Q: What does r²SCAN+rVV10 give for the reaction SiH4(g) + H* → SiH3* + H2(g) (exchange with a surface group; the molecule's Si atom gives one of its own H atoms to the leaving group, and takes the surface's) at a surface Si atom on H-covered Si(001)-2×1, strained by +3.0% in its plane (2.51 nm² cell)?
A: The TS distance between the two Si atoms that become bonded is 3.53 Å, the TS distance between the Si and H atoms that become bonded is 2.64 Å, the TS distance between the two H atoms that become bonded is 1.15 Å, the length of the shortest of 3 scissile Si–H bonds in the TS geometry is 1.50 Å, the TS bond length r(Si–H), longest of 3 bonds broken in the reaction is 1.64 Å and the lower bound on the magnitude of the imaginary frequency at the transition state is 1081 cm^-1.

Q: What does transition-state theory on PBEsol with r²SCAN+rVV10's prefactor give for a single Ir adatom on W(110) (remark: the same calculation in r2SCAN+rVV10 missed its lab check on barriers)?
A: The per-path rate constant for hopping in the lowest-barrier direction at 25 °C is 0.00041 s⁻¹, the per-path rate constant for hopping in the lowest-barrier direction at 100 °C is 0.50 s⁻¹, the per-path rate constant for hopping in the lowest-barrier direction at 250 °C is 1700 s⁻¹ and the per-path rate constant for hopping in the lowest-barrier direction at 400 °C is 150000 s⁻¹.